Computed values

Ga₂Al₂NSb₃ [C2, monoclinic]; MACE-MPA-0 (machine-learned potential); bulk elastic modulus 66 GPa
ZrTa7 [P4/mmm]; MACE-MPA-0 (machine-learned potential); bulk elastic modulus 168 GPa
Li₂Ni₃As [R3̄m, rhombohedral]; PET-OMat-S (machine-learned potential); bulk elastic modulus 106 GPa
Zr₄Fe₇Ge₆ [Im3̄m, cubic]; MACE-MPA-0 (machine-learned potential); bulk elastic modulus 136 GPa
silver zinc tin sulfide (Ag₂ZnSnS₄) [Aem2, orthorhombic]; MACE-MPA-0 (machine-learned potential); bulk elastic modulus 50 GPa
Ba₂SnSb₂ [Immm, orthorhombic]; MACE-MPA-0 (machine-learned potential); bulk elastic modulus 36 GPa
TaWIrPt₅ [Amm2, orthorhombic], at the lattice parameters of TaWIrCo₅; PBEsol; bulk elastic modulus 860 GPa
CsRbCd₂SbAs [Amm2, orthorhombic]; PET-OMAD-S (machine-learned potential); bulk elastic modulus 20 GPa